DFT results

When a vacant Si site near the boundary between HfSiO4 and a Si(001) substrate (0.4 Å into the Si from interface 1, the upper (001) face of Si against HfSiO4, at a site bonded to 2 O + 2 Si) is calculated with HSE (remark: one site in one model; one charge is only metastable; includes a wider rearrangement of the stack; not converged with the cell's size; this method missed its lab check), the transition level above valence band of amorphous HfSiO4 (0/-2) is 3.97 eV and the transition level below conduction band of amorphous HfSiO4 (0/-2) is 1.93 eV.